Simulation summary

- Co5Cu2 in R-3m, (11-20) surface, 4.9 Å film: DFT-PBEsol calculated band gap 0.00 eV
- Cd4Mg2S4TeSe in Cm: DFT-r2SCAN volume 26.6 Å³ per atom
- MoBa2O4 in I4/mmm: OFR2 density of states within about 0.2 eV of the Fermi level 0.413 states/eV per atom
- YSr2SbO6 in R-3, (11-20) facet, thickness t = 8.8 Å: HISS calculated smallest direct gap 4.700 eV
- FeRh2Pt in P4/mmm, neutral Pt vacancy, 32-atom cell: LDA (VWN) density of states within about 0.4 eV of the Fermi level 1.168 states/eV per atom, spin polarisation near the Fermi level 5.96 %, net spin moment of the cell 30.91 μB, largest spin moment on one atom 3.077 μB
- ZrMnP in Pnma, (010) surface, 5.4 Å film: DFT-r2SCAN density of states within about 0.2 eV of the Fermi level 0.584 states/eV per atom, spin polarisation near the Fermi level -2.87 %, largest spin moment on one atom 3.941 μB
- Pb5SnTe6 in P2/m, neutral Te-on-Pb antisite (site 2 of 3), 24-atom cell, from the pure elements: DFT-HSE06 (remark: doubtful: it includes the strain energy of another functional's geometry) defect formation energy 2.17 eV
- GeSeTe in P3m1, 2D sheet, 3-layer-thick film: rMS-RPBEl (remark: doubtful) work function 5.03 eV